Compound; System; Functional; Remark; In-plane stress along the cell's 4.93 Å edge (of the equally strained bulk crystal, positive if tensile) [GPa]; In-plane stress perpendicular to the cell's 4.93 Å edge (of the equally strained bulk crystal, positive if tensile) [GPa]; In-plane shear stress magnitude along the cell's 4.93 Å edge (of the equally strained bulk crystal) [GPa]
vacuum-separated ZrO2 (110) slab containing 8 cation planes and constructed from the non-centrosymmetric orthorhombic structure (space group Pca2_1); biaxially strained by -3%, bare surfaces, polar axis [001]; r2SCAN+rVV10; not checked against measurements; -12.08; -14.50; 0.02